At the HISS level, neutral interstitial Br in KNaTeBr6 [P312] (27-atom simulation cell) shows a theoretical gap between filled and empty levels of 2.428 eV, a net spin moment of the cell of 1 μB and a largest spin moment on one atom of 0.536 μB.
At the hybrid DFT (HSE06) level, LaCu4AsP2 [P4/nmm] shows a density of states within about 0.4 eV of the Fermi level of 0.127 states/eV per atom.